{"formula": "Sr3La", "sg": "P-6m2", "xc": "r2SCAN", "site-resolved magnetic moment (La) [μ_B]": 0.30}
{"formula": "U2NpO6", "sg": "P-3m1", "xc": "r2SCAN+U", "site-resolved magnetic moment (U) [μ_B]": 1.70, "site-resolved magnetic moment (Np) [μ_B]": 2.72}
{"formula": "K2AgPbF8", "sg": "P-1", "xc": "r2SCAN", "site-resolved magnetic moment (Ag) [μ_B]": 0.53}
{"formula": "VCo2Ni", "sg": "R-3m", "xc": "r2SCAN", "site-resolved magnetic moment (Co) [μ_B]": 1.13, "site-resolved magnetic moment (Ni) [μ_B]": 0.22}
{"formula": "NiVO4", "sg": "C2/m", "xc": "r2SCAN+U", "site-resolved magnetic moment (Ni) [μ_B]": 1.06, "site-resolved magnetic moment (V) [μ_B]": 0.05}
{"formula": "NiInF6", "sg": "P-1", "xc": "r2SCAN+U", "site-resolved magnetic moment (Ni) [μ_B]": 0.94}
{"formula": "Ti4AlBi2", "sg": "I4/mcm", "xc": "r2SCAN", "site-resolved magnetic moment (Ti) [μ_B]": 0.73, "site-resolved magnetic moment (Al) [μ_B]": -0.03, "site-resolved magnetic moment (Bi) [μ_B]": -0.06}
{"formula": "Sc3MgC", "sg": "P63/mmc", "xc": "r2SCAN", "site-resolved magnetic moment (Sc) [μ_B]": 0.12, "site-resolved magnetic moment (Mg) [μ_B]": 0.11, "site-resolved magnetic moment (C) [μ_B]": -0.05}
{"formula": "CsGeVF6", "sg": "P1", "xc": "r2SCAN+U", "site-resolved magnetic moment (V) [μ_B]": 1.45}
{"formula": "Fe3Ni4Zn", "sg": "Pmmm", "xc": "r2SCAN", "site-resolved magnetic moment (Zn) [μ_B]": -0.05}
{"formula": "CeEuV2O8", "sg": "I-4m2", "xc": "r2SCAN", "site-resolved magnetic moment (Ce) [μ_B]": 0.58, "site-resolved magnetic moment (Eu) [μ_B]": 6.24}
{"formula": "Fe2NiPt", "sg": "P4/mmm", "xc": "r2SCAN", "site-resolved magnetic moment (Fe) [μ_B]": 3.13, "site-resolved magnetic moment (Ni) [μ_B]": 0.82, "site-resolved magnetic moment (Pt) [μ_B]": 0.37}
{"formula": "Fr2NaNiF6", "sg": "I4/mmm", "xc": "r2SCAN+U", "site-resolved magnetic moment (Ni) [μ_B]": 0.93}
{"formula": "BaMgRhAl2", "sg": "P4/mmm", "xc": "r2SCAN", "site-resolved magnetic moment (Ba) [μ_B]": 0.12, "site-resolved magnetic moment (Rh) [μ_B]": 0.16}
{"formula": "GaAlVF6", "sg": "P312", "xc": "r2SCAN+U", "site-resolved magnetic moment (V) [μ_B]": 2.29}
{"formula": "RbPuTeCl2", "sg": "Cmcm", "xc": "r2SCAN+rVV10", "site-resolved magnetic moment (Pu) [μ_B]": 4.69, "site-resolved magnetic moment (Te) [μ_B]": -0.11}